1. TaIr3Si2 (P4/mmm): r2SCAN meta-GGA incompressibility 291 GPa
2. Sc3In2Te6 (C2/m): DFT (PBEsol) incompressibility 34 GPa